Computed values

KRb3I4Br2Cl2 [P1]
functional: DFT (PBEsol)
remark: doubtful
hole conductivity effective mass (directional harmonic mean): 2.131 m0

ScCo2Pb [Fm-3m]
functional: HSE06 hybrid DFT
magnetization M: 0.8 Bohr magnetons per atom

tetragonal MgCd2Sn [P4/mmm]
functional: DFT (PBEsol)
cell volume per atom: 22 A^3/atom

rhombohedral V2PdN [R-3m]
functional: HSE06 hybrid DFT
computed energy band gap: 0.0 eV

tetragonal BePbN2 [I-42d], lattice fixed to that of BeGeN2
functional: DD-RSH-CAM+SOC
computed energy band gap: 1.8 eV

hexagonal Ba2Ir [P6_3mc]
functional: PET-OMat-S (machine-learned potential)
E_form: -0.1 eV/atom

rhombohedral In3Ga2N4As [R3m]
functional: SOGGA11
cell volume per atom: 16 A^3/atom

Fe6SnGe [P4/mmm], on the lattice of Fe6GaGe
functional: HISS
density of states N(E) averaged over approximately EF ± 0.2 eV: 0.281 states/eV per atom
spin polarization ratio near the Fermi energy: -27.36 %
maximum site-projected spin moment: 3.221 Bohr magnetons

orthorhombic AgTaWMo [Cmm2]
functional: DFT (PBEsol)
cell volume per atom: 16 A^3/atom

monoclinic MgLi2SiSSe3 [Cm]
functional: r2SCAN meta-GGA
mass per unit volume: 3.093 g/cc
mean NN distance: 2.308 Å
lattice parameter a: 7.892 Å
b: 7.979 Å
unit-cell parameter c: 6.908 Å
angle β between the conventional lattice vectors a and c: 124.2 °

trigonal In6N3PAs2 [P31m], under 2 GPa pressure
functional: r2SCAN meta-GGA
remark: without LO-TO splitting
maximum zone-center phonon frequency (no LO-TO splitting): 509 cm-1

trigonal TlInS [P3m1]
functional: HSE06 hybrid DFT
maximum phonon frequency at Γ (simulation cell): 205.4 cm-1
enthalpy of mixing ΔH_mix from the P-3m1 end members In2S and Tl2S: -10.27 meV/atom

α-cristobalite germanium dioxide [P4_12_12], [100] axis strained uniaxially by +0.75%
functional: HSE06 hybrid DFT
computed energy band gap: 5.5 eV
experimental value: unstrained GeO2 (rutile, P42/mnm): band gap = 4.68 eV

Mg2HgO3 [P-6m2]
functional: MACE-MPA-0 (machine-learned potential)
elastic constant C44: 46.72 GPa
Hill-averaged Poisson ratio: 0.414

orthorhombic TaRuIrAl [Pmmm]
functional: DFT-LDA
density of states N(E) averaged over approximately EF ± 0.2 eV: 0.497 states/eV per atom
average Fermi velocity: 4.802 10⁵ m/s

triclinic HgZn4Te3S2 [P1]
functional: r2SCAN meta-GGA
cell volume per atom: 26 A^3/atom